At the r2SCAN level, YPt₂Li [I4/mmm, tetragonal] shows a theoretical band-gap energy of 0.00 eV.
According to HSE06, RbAuC₂ [P4/mmm, tetragonal] has a theoretical band-gap energy of 2.90 eV.
Experiment gives Pt0.5Ni0.5 (alloy, disordered fcc, Fm-3m) a band gap of 0 eV (a metal, no gap). At the r²SCAN+rVV10 level, PtNi [R-3m] shows a theoretical band-gap energy of 0.00 eV.
At the HSE06 level, Cd2AsI [I-42d] (on the lattice of Cd2AsBr) shows a theoretical band-gap energy of 1.57 eV.
According to PBEsol+SOC, Fr₂MoAgCl₆ [Fm3̄m, cubic] has a theoretical band-gap energy of 0.55 eV.
At the HSE06 level, TaIrNiAl [R3m, rhombohedral] shows a theoretical band-gap energy of 0.00 eV.
According to HISS, V₂In [I4/mmm, tetragonal] (uniaxially strained by -1.5% along [001]) has a theoretical band-gap energy of 0.00 eV.
When GaAs0.8P0.2 (alloy, F-43m) is measured, the band gap is 1.67 eV (polycrystal, 1e+17 carriers per cm³, 300 K, direct, electroreflectance). At the HSE06 level, ordered GaAs₀.₈P₀.₂ [Imm2, orthorhombic] shows a theoretical band-gap energy of 1.63 eV.